Simulation summary

According to CCSD(T)//PBE0-D3(BJ), the gas-phase reaction IrF3 + H2 → IrHF2 + HF (remark: not checked against measurements; the program warned about an electronic state; a large T1 diagnostic; oxidative addition wasn't searched) has a ΔH‡ (298 K), one step, relative to separated reactants of 14.8 kJ mol⁻¹. According to r2SCAN on r2SCAN+rVV10 geometries, Ta_Ti at the 90° head-to-tail (101) DW in tetragonal PbTiO3 (q = +1, defect site (0.5, 0.5, 0.5) in the nonpolar parent cell, 89 Å² of wall per defect) (remark: not checked against measurements; the periodic cell distorts the wall's potential step; uncorrected for its images' field, which can attract the wall; a lower bound) has an overall activation energy for the domain wall to cross the defect, easier direction of 0.138 eV and an overall activation energy for the domain wall to cross the defect, harder direction of 0.174 eV. According to PBEsol on r2SCAN geometries, Co on N's site in NbN in P-6m2 (rich limits set by the pure elements or spontaneous vacancies, ignoring other compounds) (remark: not checked against measurements) has a dissolution energy of Co from bulk Co (Nb-rich) of 4.81 eV and a dissolution energy of Co from bulk Co (N-rich) of 7.47 eV. According to B2GP-PLYP-D3(BJ)//ωB97X-D3(BJ), the gas-phase DI channel e⁻ + NiF3 → 2e⁻ + NiF2⁺ + F (remark: not checked against measurements; an electronic state is unsure) has a minimum energy thermochemically required for the reaction at 0 K of 13.93 eV.